Calculated properties

V₂Ca₄O₉ (P2₁/c); r2SCAN+U; bulk modulus B0 67 GPa
Eu2Te4O11 (C2/c); r2SCAN (remark: the magnetic order is undecided); largest site-resolved magnetic moment 5.97 μ_B; Js 0.55 T; ferromagnetic stabilization energy relative to the lowest competing magnetic order 0.0 meV per magnetic atom
CuNi₇Ge₂Si₂ (P-62m); r2SCAN; magnetization M 0.0 Bohr magnetons per atom
Al₃InN₄ (Pmn2₁); r2SCAN; volume per atom 12 A^3/atom
MnBi₅GdGe₅Te₁₅ (Cm), (13-3) face; r2SCAN+rVV10; surface energy per unit area 0.4 J m-2
CdLi₂GeO₄ (Pc); HSE06; calculated bandgap energy 4.2 eV
Zn₃Cu₁₆Zr₅ (P-43m); r2SCAN; largest site-resolved magnetic moment 0.75 μ_B; Js 0.12 T; abs(P(EF)) 26 %
MoHf (Pm-3m), (310) face; r2SCAN; vacuum work function 3.6 eV